* gas-phase ion-pair formation e⁻ + nPrOH → CH3CH2CHOH⁺ + H⁻ + e⁻, parent molecule: 1-propanol: r2SCAN-D4//ωB97X-D3(BJ) (remark: not checked against measurements) thermochemical threshold energy at 0 K 9.69 eV
* gas-phase ion-pair formation e⁻ + Bi(OMe)2 → Bi(OMe)⁻ + OCH3⁺ (rearranged) + e⁻: PBE0-D3(BJ)//ωB97X-D3(BJ) (remark: not checked against measurements) thermochemical threshold energy at 0 K 8.17 eV